Computed values

AuAg (space group P-3m1), neutral Au vacancy, 36-atom cell by r²SCAN => mean outward shift of the defect site's first shell of neighbours -0.054 Å, largest shift of a host atom 0.063 Å
Ti2MoAl (space group P4/mmm), neutral Ti vacancy, 32-atom cell by r²SCAN => mean outward shift of the defect site's first shell of neighbours -0.063 Å, largest shift of a host atom 0.132 Å
ZrPtSi (space group P6_3mc), neutral Si-site vacancy (V_Si), 36 atoms per supercell by r²SCAN => mean outward shift of the defect site's first shell of neighbours -0.025 Å, largest shift of a host atom 0.158 Å
MgZr2Al (space group P4/mmm), neutral Zr vacancy, 36-atom cell by r²SCAN => mean outward shift of the defect site's first shell of neighbours -0.020 Å, largest shift of a host atom 0.119 Å
SrIrZnGa (space group R3m), neutral Ir-site vacancy (V_Ir), 32 atoms per supercell by r²SCAN => mean outward shift of the defect site's first shell of neighbours -0.016 Å, largest shift of a host atom 0.204 Å
CaRuFeP2 (space group I-4m2), neutral P vacancy, 25-atom cell by GGA-PBEsol => mean outward shift of the defect site's first shell of neighbours -0.017 Å, largest shift of a host atom 0.196 Å
Sc6PtCu5 (space group Cmmm), neutral Pt on the Cu site (Pt_Cu) (site 1 of 3), 36 atoms per supercell by r²SCAN => mean outward shift of the defect site's first shell of neighbours 0.012 Å, largest shift of a host atom 0.040 Å
InGa3Al2Sb6 (space group C2), neutral Ga vacancy (site 2 of 3), 36-atom cell by r²SCAN => mean outward shift of the defect site's first shell of neighbours -0.222 Å, largest shift of a host atom 0.245 Å